Calculated properties

Task: estimate the PET-OMAD-S (machine-learned potential) result for MoWRe6 (P-6m2, no. 187) (periodic 2/2 multilayer).
Answer: volume 14.9 Å³ per atom

Task: estimate the hybrid DFT (HSE06) result for AlInGa2Sb4 (P3m1, no. 156) (periodic 1/1 multilayer).
Answer: calculated band gap Eg 0.19 eV

Task: estimate the LAK result for MnFePtNi (R3m) (remark: not the ground state; doubtful: the average over energy may be far from the value at the Fermi level itself, and can even change the other way).
Answer: DOS near EF (about ±0.4 eV) 0.510 states/eV per atom

Q: What does optB88-vdW give for a freestanding sheet of WS2 (bilayer, parallel stacking, S over S)?
A: The electron affinity is 4.13 eV.

Q: What does DFT-PBEsol give for HfZrNb2N4 (Pmm2, no. 25) (periodic 1/1 multilayer)?
A: The calculated band gap Eg is 0.00 eV.

Task: estimate the DFT (LDA) result for a freestanding sheet of GeBrI (2L, θ = 180°, I atop Ge) (remark: doubtful).
Answer: IP 6.69 eV

Q: What does PBE+D3 give for a freestanding sheet of Bi2Se3 (two monolayers stacked with a 180° twist, selenium above selenium)?
A: The bilayer binding energy is 0.194 J/m^2.

Task: estimate the DFT-PBEsol result for wurtzite AlAs (remark: doubtful).
Answer: avg. NN distance rNN 2.458 angstrom

Task: estimate the SevenNet-0 (machine-learned potential) result for CoNiTa4 (P4/mmm) (1 + 1 superlattice).
Answer: formation energy 0.15 eV/atom

Q: What does r²SCAN+D3(BJ) give for a freestanding sheet of SnZnTe2 (bilayer, one layer rotated by 180°, Te at the hollow site)?
A: The cell parameter a is 4.276 angstrom, the avg. NN distance rNN is 2.706 angstrom, the thickness excluding van der Waals radii is 13.36 angstrom and the distance between the centres of the two layers is 8.317 angstrom.

Task: estimate the AM05 result for Sr2SeS (P4/mmm, no. 123) (periodic 1/1 multilayer).
Answer: volume 28.6 Å³ per atom

Q: What does DFT-PBE give for Mn3Fe3Ge2 (P-6m2)?
A: The magnetic moment per atom is 1.28 μB/atom.

Q: What does DFT (r2SCAN) give for a freestanding sheet of GaSe (two stacked monolayers, same orientation, selenium over hollow sites)?
A: The electron affinity is 3.78 eV.

Task: estimate the HSEsol result for a sheet of InSe (two layers, turned 180°, Se over Se).
Answer: electron affinity 4.36 eV

Q: What does DFT (LDA) give for GeSe2 (P-3m1, no. 164)?
A: The DOS near EF (about ±0.4 eV) is 0.322 states/eV per atom.

Task: estimate the DFT-PBEsol result for Zr2S3Te (C2, no. 5).
Answer: reciprocal of the direction-averaged inverse hole effective mass 0.977 m_0

Task: estimate the rSCAN result for a freestanding sheet of Bi2Te2Se.
Answer: calculated band gap Eg 1.18 eV

Task: estimate the DFT-PBE result for In2PAs (Pmn21, no. 31).
Answer: calculated band gap Eg 0.00 eV

Task: estimate the revPBE result for TaNbPSbS2 (Cm) (1 + 1 superlattice).
Answer: calculated band gap Eg 0.00 eV

Task: estimate the MACE-MPA-0 (machine-learned potential) result for ScInAlGaO6 (R3, no. 146) (periodic 1/1 multilayer).
Answer: volume 10.8 Å³ per atom

Q: What does HSE06@PBE give for a freestanding sheet of Ga2SeS (bilayer, one layer rotated by 180°, S at the hollow site)?
A: The calculated smallest valence-to-conduction band gap at the same k-point is 2.524 eV.

Q: What does PBE+D4 give for a freestanding sheet of GaS (2L, θ = 180°, S atop Ga)?
A: The IP is 5.98 eV.

Q: What does DFT (r2SCAN) give for ZrNbN2 (C2/m, no. 12)?
A: The DOS near EF (about ±0.4 eV) is 0.349 states/eV per atom.

Q: What does PBE0@PBE give for Li2TaSbS6 (R3, no. 146) (periodic 2/2 multilayer)?
A: The calculated band gap Eg is 1.34 eV.